{"compound": "wz-GaN with a cation-site Sc concentration of 25%", "system": "(0001) film, +1% epitaxial strain, one Ga36Sc12N48 SQS supercell", "method": "r2SCAN+rVV10", "mean qB(Ga) [e]": 1.65, "mean qB(Sc) [e]": 1.90, "mean qB(N) [e]": -1.71}
{"compound": "LiNbO3-type LiTaO3", "system": "Y dopant on a Li site", "method": "DD-RSH-CAM", "(2+/+) CTL above the VBM [eV]": 5.94, "(2+/+) CTL below the CBM [eV]": 0.68}
{"compound": "Cu2O(100) with 5.6 bridging OH per nm² (a model of copper's native oxide)", "system": "tricarbonyl(trimethylenemethane)ruthenium adsorbed on a full inhibitor layer of bis(dimethylamino)dimethylsilane (bound by SiMe2(NMe2)2 + H* → SiC4H12N* + C2H7N; 1.4 per nm²), less one molecule per cell,, 1.43 nm² cell, gas at 10 Pa", "method": "transition-state theory on HSE06-D3(BJ)//r2SCAN+rVV10", "remark": "not checked against measurements; with estimated vibrations", "log10 of the equilibrium fractional coverage of the molecular (non-dissociated) precursor state at 250 °C, ignoring its reactions": -7.0}
{"compound": "gas-phase reaction SiH2Br2 → SiBr2 + H2", "method": "transition-state theory on PBE0-D3(BJ) with Lindemann falloff", "remark": "the same calculation in ωB97M-V missed its lab check on main-group rates", "log10 k (s⁻¹) at 300 °C in 100 Pa N2": -12.0}
{"compound": "AlF2I* → AlFI* + F* on the Al-terminated Al3Ti(110) surface", "method": "harmonic transition-state theory on optB88-vdW//rev-vdW-DF2", "remark": "the same calculation in rev-vdW-DF2 missed its lab check on barriers", "log10(kf/s⁻¹) at 200 °C": 6.3, "log10(kf/s⁻¹) at 300 °C": 7.5, "log10(kf/s⁻¹) at 400 °C": 8.4, "log10 of the reverse rate constant in s⁻¹ at 300 °C, per site at unit coverages": 11.5, "log10 of the reactive sticking coefficient at 300 °C": 0.0}
{"compound": "the gas-phase dissociative electron attachment e⁻ + WCl2Br2 → WClBr2⁻ + Cl", "method": "B2GP-PLYP-D3(BJ)//ωB97X-D3(BJ)", "remark": "not checked against measurements", "thermodynamic threshold energy at 0 K [eV]": 2.08}
{"compound": "alpha-quartz SiO2", "space_group": "P3_221", "system": "migration of the B interstitial, path: the lowest for long-range travel along one line, charge +3", "method": "r2SCAN", "remark": "a rival form or path lies close; not checked against measurements", "migration barrier at a hydrostatic volumetric strain of -1.5% [eV]": 0.751, "migration barrier at a hydrostatic volumetric strain of +1.5% [eV]": 0.786, "Em at -2% biaxial (001) in-plane strain [eV]": 0.738, "Em at +2% biaxial (001) in-plane strain [eV]": 0.820, "diffusion barrier for the most favourable orientation under uniaxial [100] loading, strain -1% [eV]": 0.753, "diffusion barrier for the most favourable orientation under uniaxial [100] loading, strain +1% [eV]": 0.758}
{"compound": "the aqueous equilibrium [Ir(NH3)(H2O)5]³⁺ + NH3 ⇌ [Ir(NH3)2(H2O)4]³⁺ + H2O", "method": "ωB97M-V/SMD//B3LYP-D4 with 12 explicit outer waters plus a DLPNO-CCSD(T) correction found without them", "remark": "the same calculation in ωB97M-V/SMD missed its lab check; the method's mean absolute error on like measurements is 2.3 log units", "log stability constant (log₁₀ K) at 25 °C": 12.0}